Calculated properties

HSE06 ΔSCF on r2SCAN+rVV10 geometries predicts that an O atom (in H3OSi; bonded to H and Si, and to Hf of the surface) of the adsorbed product of the step O-SiH2(NHtBu)* + H2O → O-SiH2(OH)* + tBuNH2 (earlier: SiH2(NHtBu)2 binds at O-H and loses NHtBu as tBuNH2) on hydroxylated (-111) surface of monoclinic HfO2 with 2.3 terminal and 2.3 bridging OH groups per nm² (at a coverage of 0.76/nm²) (remark: its lab check passed, but had no case like this; the product may have lower forms) has an O 1s binding energy (referenced to the vacuum level of the adsorbate-free surface, calibrated to one measured line) of 537.91 eV and an O 1s chemical shift referenced to the substrate's own O 1s line of 2.71 eV.
r2SCAN ΔSCF on r2SCAN+rVV10 geometries gives a surface O atom (bonded to H and 2 Zn; donating an H bond to O; 0.2 Å above the adsorbate-free surface's top heavy atom; one of 2 alike) beside the adsorbed product of the step O-InMe(dmp)* + H2O → O-In(OH)(dmp)* + CH4 (earlier: InMe2(dmp) binds at O-H and loses Me as CH4; dmp = 3-dimethylaminopropyl) on hydroxylated wurtzite ZnO(0001) with a bridging OH density of 5.6 × 10¹⁴ cm⁻² (at a coverage of 0.92/nm²) (remark: its lab check passed, but had no case like this; the slab has an unscreened polarization field; the slab's own field lowers the top's lines by roughly 0.2 eV against the substrate's; the product may have lower forms) an O 1s binding energy (referenced to the vacuum level of the adsorbate-free surface, calibrated to one measured line) of 534.02 eV, an O 1s chemical shift referenced to the substrate's own O 1s line of 0.74 eV and an initial-state term of ΔEB(O 1s) relative to the substrate line of -0.16 eV.
r2SCAN ΔSCF on r2SCAN+rVV10 geometries predicts that an O atom (in C3H6O2; bonded to C, and to Si of the surface) of reacted EtCOOH (turned into C4H9O2 (with CH3 from the slab, on Si)) on amorphous SiO2 with 2.1 OSiMe3 and 2.1 OH per nm² (coverage 0.69 per nm²) (remark: its lab check passed, but had no case like this; one small patch, and a learned potential made the glass; the surface is metastable, as it has a lower form; other products may be lower) has an O 1s binding energy (referenced to the vacuum level of the adsorbate-free surface, calibrated to one measured line) of 536.56 eV, an O 1s chemical shift referenced to the substrate's own O 1s line of -1.03 eV, an initial-state term of ΔEB(O 1s) relative to the substrate line of -0.99 eV and a relaxation contribution to the O 1s chemical shift with respect to the substrate peak of -0.04 eV.
r2SCAN ΔSCF on r2SCAN+rVV10 geometries gives a surface O atom (bonded to 2 Al, and to C of the adsorbate; 0.4 Å above the adsorbate-free surface's top heavy atom) beside intact adsorbed dicobalt hexacarbonyl tert-butylacetylene on pristine α-Al2O3(0001) (at a coverage of 0.73/nm²) (remark: its lab check passed, but had no case like this; a bond of the surface opens) an O 1s binding energy (referenced to the vacuum level of the adsorbate-free surface, calibrated to one measured line) of 537.92 eV, an O 1s chemical shift referenced to the substrate's own O 1s line of 2.58 eV, an initial-state term of ΔEB(O 1s) relative to the substrate line of 2.82 eV and a relaxation contribution to the O 1s chemical shift with respect to the substrate peak of -0.24 eV.